## zero-bias MIM junction of FE ZrO$_{2}$(111) (Pca2_1) with Ru(0001) on both sides, 6 cation planes thick, hcp Ru strained to fit the film, abrupt single-domain model, polarization counted from cubic fluorite, with 1 O added for each outermost cation at its top interface, polarized toward the top interface
RPBE on r²SCAN+rVV10 geometries results
remark: not checked against measurements; includes any change in the interface's reconstruction
energy change from the stoichiometric interface (relative to O2 at 0 K, uncorrected): -2.10 eV per O added

## a shorted capacitor of polar (Pca21) Hf0.5Zr0.5O2 (001) between Ta-ended TaN(111) electrodes, 8 cation planes thick, ordered alloy, rock-salt TaN strained to fit the film, abrupt single-domain model, polarization counted from cubic fluorite, with 1 O added for each outermost cation at its top interface, polarized away from the top interface
PBEsol with a finer k-mesh on r²SCAN+rVV10 geometries results
remark: not checked against measurements; an electrode reconstructed in the reference capacitor; includes any change in the interface's reconstruction
energy change from the stoichiometric interface (relative to O2 at 0 K, uncorrected): -4.78 eV per O added

## shorted metal-ferroelectric-metal structure of Pca2_1 Hf$_{0.5}$Zr$_{0.5}$O$_{2}$(001) with N-terminated TiN(111) as top and bottom electrodes, 8 cation planes thick, ordered alloy, rock-salt TiN strained to fit the film, abrupt single-domain model, polarization counted from cubic fluorite, with 1 O added for each outermost cation at its top interface, polarized toward the top interface
PBEsol on r²SCAN+rVV10 geometries results
remark: not checked against measurements; an electrode reconstructed; an electrode reconstructed in the reference capacitor; includes any change in the interface's reconstruction
energy change from the stoichiometric interface (relative to O2 at 0 K, uncorrected): -2.41 eV per O added

## zero-bias MIM junction of FE HfO$_{2}$(001) (Pca2_1) with W(110) on both sides, 8 cation planes thick, bcc W strained to fit the film, abrupt single-domain model, polarization counted from cubic fluorite, with 1 O added for each outermost cation at its top interface, polarized toward the top interface
RPBE on r²SCAN+rVV10 geometries results
remark: not checked against measurements; includes any change in the interface's reconstruction
energy change from the stoichiometric interface (relative to O2 at 0 K, uncorrected): -3.21 eV per O added

## shorted metal-ferroelectric-metal structure of Pca2_1 Hf$_{0.5}$Zr$_{0.5}$O$_{2}$(001) with O-terminated RuO$_{2}$(100) as top and bottom electrodes, 8 cation planes thick, ordered alloy, rutile RuO2 strained to fit the film, abrupt single-domain model, polarization counted from cubic fluorite, with 1/2 O added for each outermost cation at its top interface, polarized toward the top interface
PBEsol with a finer k-mesh on r²SCAN+rVV10 geometries results
remark: not checked against measurements; the reference film became distorted at an interface; includes any change in the interface's reconstruction
energy change from the stoichiometric interface (relative to O2 at 0 K, uncorrected): -0.64 eV per O added

## a shorted capacitor of polar (Pca21) Hf0.5Zr0.5O2 (111) between Rh(111) electrodes, 6 cation planes thick, ordered alloy, fcc Rh strained to fit the film, abrupt single-domain model, polarization counted from cubic fluorite, with 1/2 O added for each outermost cation at its top interface, polarized away from the top interface
LDA on r²SCAN+rVV10 geometries results
remark: not checked against measurements; includes any change in the interface's reconstruction
energy change from the stoichiometric interface (relative to O2 at 0 K, uncorrected): -2.08 eV per O added

## zero-bias MIM junction of FE HfO$_{2}$(001) (Pca2_1) with Mo(110) on both sides, 8 cation planes thick, bcc Mo strained to fit the film, abrupt single-domain model, polarization counted from cubic fluorite, with 1 O added for each outermost cation at its top interface, polarized away from the top interface
r²SCAN+rVV10 results
remark: not checked against measurements; an energy is sensitive to the k-mesh; includes any change in the interface's reconstruction
energy change from the stoichiometric interface (relative to O2 at 0 K, uncorrected): -4.06 eV per O added

## shorted metal-ferroelectric-metal structure of Pca2_1 HfO$_{2}$(001) with Ti-terminated TiN(111) as top and bottom electrodes, 8 cation planes thick, rock-salt TiN strained to fit the film, abrupt single-domain model, polarization counted from cubic fluorite, with 1 O added for each outermost cation at its top interface, polarized away from the top interface
PBEsol with a finer k-mesh on r²SCAN+rVV10 geometries results
remark: not checked against measurements; includes any change in the interface's reconstruction
energy change from the stoichiometric interface (relative to O2 at 0 K, uncorrected): -4.80 eV per O added

## shorted metal-ferroelectric-metal structure of Pca2_1 ZrO$_{2}$(001) with Ti-terminated TiN(111) as top and bottom electrodes, 8 cation planes thick, rock-salt TiN strained to fit the film, abrupt single-domain model, polarization counted from cubic fluorite, with 1 O added for each outermost cation at its top interface, polarized away from the top interface
spin-polarized r²SCAN+rVV10 on geometries relaxed without spin results
remark: not checked against measurements; includes any change in the interface's reconstruction
energy change from the stoichiometric interface (relative to O2 at 0 K, uncorrected): -5.29 eV per O added